DFT results

c-Si, substitutional In dopant paired with a substitutional Au dopant, total magnetic moment 1 μB for q = +1 and 2 μB for q = 0 | r2SCAN (remark: the spin is unsure; depends on the cell's size; such values missed their lab check) | spectral width of the emission at T = 0 K (e⁻ capture, initial q = +1) 0.06 eV | photoluminescence linewidth at 0 K for recombination of a valence-band hole with the defect in charge state 0 0.03 eV
a-Al2O3 slab with 7.2 surface OH per nm², MoOF4 adsorbed on a full inhibitor layer of acetylacetone (enol) (bound by Hacac + OH* → C5H7O2* + H2O; 3.6 per nm²), less one molecule per cell,, lateral cell area 1.11 nm², under 10 Pa of gas | transition-state theory on rev-vdW-DF2//r2SCAN+rVV10 (remark: not checked against measurements; one patch of a glass that a learned potential made; the slab has a lower form; with estimated vibrations) | log10(θ) at adsorption-desorption equilibrium for the intact molecule, 400 °C, reactions ignored -7.1